Calculated properties

WF3(OH)⁻ + F dissociation channel of electron attachment to an isolated WF4(OH) molecule
functional: B2GP-PLYP-D3(BJ)//ωB97X-D3(BJ)
remark: not checked against measurements
0 K thermochemical limit for the reaction: 3.32 eV

decomposition of the PF adsorbate to F and P adatoms on rhodium (111)
functional: harmonic transition-state theory on optB88-vdW//rev-vdW-DF2
remark: the same calculation in rev-vdW-DF2 missed its lab check on barriers
base-10 logarithm of the forward reaction rate constant in s⁻¹ at 200 °C: 3.5
base-10 logarithm of the forward reaction rate constant in s⁻¹ at 300 °C: 5.2
base-10 logarithm of the forward reaction rate constant in s⁻¹ at 400 °C: 6.4
log₁₀(k_−1/s⁻¹), reverse step, per site with θ = 1 for each reacting adsorbate, T = 300 °C: 8.9